Simulation summary

| Crystal | Symmetry | System | Method | Remark | Result |
|---|---|---|---|---|---|
| PbCdTe2 | R-3m | - | r²SCAN+rVV10 | doubtful | density of states within about 0.2 eV of the Fermi level 0.045 states/eV per atom |
| dhcp Al | P63/mmc | (10-11) surface, 7.8 Å film | DFT-PBE | - | density of states within about 0.2 eV of the Fermi level 0.436 states/eV per atom |
| AgCu2Sn | P-6m2 | (11-20) surface, 8.1 Å film | r²SCAN+D3(BJ) | doubtful: the cells may differ in a second way, such as a distortion that only some of them made, so their differences needn't come from the stated change | density of states within about 0.2 eV of the Fermi level 0.256 states/eV per atom |
| 1T-TiSe2 | P-3m1 | - | DFT (r2SCAN) | - | density of states within about 0.2 eV of the Fermi level 0.245 states/eV per atom; mean Fermi velocity 3.957 10⁵ m/s |
| B2 NiAl | - | (101) face, 12.2 Å film | DFT (LDA) | - | density of states within about 0.2 eV of the Fermi level 0.425 states/eV per atom |
| CoNiGeSi | Pmn21 | - | DFT-PBE | - | density of states within about 0.2 eV of the Fermi level 0.367 states/eV per atom |
| SiC | P63/mmc | (10-10) face, 7.4 Å film | DFT-PBE | - | density of states within about 0.2 eV of the Fermi level 0.411 states/eV per atom |
| CdPb | P-6m2 | (11-20) face, 5.1 Å film | PW91 | doubtful | density of states within about 0.2 eV of the Fermi level 0.500 states/eV per atom |
| TiSi | Cmmm | (010) face, 22.7 Å film | DFT-PBEsol | - | density of states within about 0.2 eV of the Fermi level 0.610 states/eV per atom |
| Pt2AuAg | C2/m | - | WC | - | density of states within about 0.2 eV of the Fermi level 0.478 states/eV per atom |
| CoNi6 | C2/m | (100) face, 9.9 Å film | vdW-DF | - | density of states within about 0.2 eV of the Fermi level 1.411 states/eV per atom; spin polarisation near the Fermi level -76.23 %; largest spin moment on one atom 1.663 μB |
| Fe | - | slab cut parallel to the (0001) plane, about 10 Å thick, with Ni for the outermost Fe | DFT-PBEsol | doubtful | density of states within about 0.2 eV of the Fermi level 1.458 states/eV per atom; spin polarisation near the Fermi level -22.48 %; largest spin moment on one atom 1.145 μB |